Zr2Ti3C5 (Immm)
functional: r2SCAN
lattice parameter a: 3.171 Å
b-axis lattice constant: 4.514 Å
unit-cell edge length c: 15.87 Å

VSnSe4 (P2/m)
functional: HSE06+D3(BJ)
magnetic moment per atom: 0.15 μ_B/atom

(010)-oriented InPd4Sb3 surface (Imm2), 5.6 Å film
functional: MS-B86bl
remark: doubtful
density of states within about 0.2 eV of the Fermi energy: 0.889 states/eV per atom

delta-AuSn (P63/mmc), Ag replacing Au, 6.25% Ag
functional: r2SCAN
density of states within about 0.4 eV of the Fermi energy: 0.321 states/eV per atom

Zn8SeTe7 (P3m1), neutral H at an interstitial site, 48-atom cell
functional: HSE06
calculated largest E_g near the Fermi energy: 2.138 eV
calculated gap between the highest occupied and lowest unoccupied levels: 0.000 eV

RuPtAl4 (R-3m)
functional: HSE06
density of states within about 0.4 eV of the Fermi energy: 0.379 states/eV per atom

SrIrZn2 (R3m), Ba substituting for Sr, 1 in 8
functional: PET-OMat-S (machine-learned potential)
substitution energy: 0.15 eV

Ba2YHfO6 (Fm-3m), neutral Ba vacancy, 40-atom cell
functional: vdW-DF2
density of states within about 0.4 eV of the Fermi energy: 0.946 states/eV per atom